r²SCAN run on SrGa2Al2 (I4/mmm) finished: magnetic moment per atom = 0.00 μB/atom